DFT results

crystal, space group, case, functional, remark, result
GaInTeS5, "P1, triclinic", -, PBEsol, doubtful: it relaxed to a cell whose proportions differ from the given one's by over 8%, ΔH_f -0.33 eV/atom
AlGa2In2As5, "I-4m2, tetragonal", -, r2SCAN, -, softest optical mode frequency at q = 0 (negative if unstable) 49.45 cm⁻¹; mean phonon thermal conductivity κ_ph at a temperature of 300 K 19.48 W m-1 K-1; κ_lat ⊥ c at 300 K 22.64 W m-1 K-1; directionally averaged lattice thermal conductivity at 300 K without isotope scattering 19.59 W m-1 K-1
Ir2VW, "P4/mmm, tetragonal", -, PBEsol, without LO-TO splitting, maximum zone-center phonon frequency (no LO-TO splitting) 287 cm⁻¹
ScGaWO6, P-31c, -, r²SCAN+D3(BJ)-ATM, -, average volume per atom 10.7 Å³/atom
GaAg2Ca3, "P4/mmm, tetragonal", -, HSE06, without LO-TO splitting, maximum zone-center phonon frequency (no LO-TO splitting) 164 cm⁻¹
AlCuBaSi2, "I-4m2, tetragonal", uniaxial strain ∥ [001]: +0.8%, r²SCAN+SOC, -, theoretical band gap E_g 0.00 eV
Al4PAsSb2, "R3m, rhombohedral", -, PBEsol, -, average volume per atom 25.2 Å³/atom
InCuAg, "I4mm, tetragonal", -, MS-PBEl, -, ΔH_f 0.02 eV/atom